| Crystal | Space group | Theory | Remark | Largest spin moment on one atom [μB] |
|---|---|---|---|---|
| orthorhombic Ni2BO3F | Pnma | r²SCAN | - | 1.710 |
| tetragonal CdSn3Cu2O6 | P4mm | rev-vdW-DF2 | doubtful | 0.109 |